DFT results

According to GFN1-xTB (tight binding), ordered Si0.5Ge0.125Sn0.375 (R3m) (remark: without LO-TO splitting) has a highest zone-center phonon of 380 cm⁻¹.